r²SCAN run on N on Si's site with added H near the interface of nitrided SiO2 on 4H-SiC(11-20), distance 2.3 Å from interface 1 into 4H-SiC (remark: one site in one model; includes a wider rearrangement of the stack; the passivant doesn't stay bonded at the defect; its depth differs with its charge; not checked against measurements) finished: Eb (positive = bound) vs. H_i at 6.8 Å depth in 4H-SiC, EF = E_VBM of 4H-SiC = 1.72 eV